| Compound | Space group | Theory | Remark | Formation energy [eV/atom] |
|---|---|---|---|---|
| SrPb4Se4S | Immm | r²SCAN | - | -1.02 |
| KSrSb | P63/mmc | r²SCAN | - | -0.98 |
| VCu7 | Fm-3m | r²SCAN | - | 0.11 |
| Mn₃FeV₂Al₂ | Fmmm | r²SCAN | doubtful | -0.28 |
| La₂Hf₂O₅Se₂ | I4/mmm | revTPSS | doubtful: it includes the strain energy of another functional's geometry | -3.15 |
| Cs2MnF4 | I4/mmm | GGA-PBEsol | - | -2.60 |
| NiTa₂O₆ | P4̄2₁m | r²SCAN | - | -2.70 |
| PuOs2Si2 | I4/mmm | optB86b-vdW | doubtful: it includes the strain energy of another functional's geometry | -0.58 |
| Sn2Cd3S2Se3 | R3m | r²SCAN | - | -0.56 |
| CaLaZn | I4mm | SevenNet-l3i5 (machine-learned potential) | - | -0.20 |
| Cs₃Cl₂Br | P3̄m1 | PBEsol+D3 | - | -2.33 |
| CaPdBN | P4/nmm | r²SCAN | - | -1.06 |
| Cu₂HgAl₂S₅ | Cc | GGA-PBEsol | - | -0.65 |
| Hf3TiPd12 | P-3m1 | GGA-PBEsol | - | -0.84 |
| CdHg4S3Te2 | Imm2 | LDA | doubtful: it includes the strain energy of another functional's geometry | -0.22 |
| Sr₃BiO₆ | R3̄ | r2SCAN+D3(BJ) | doubtful: it includes the strain energy of another functional's geometry | -2.24 |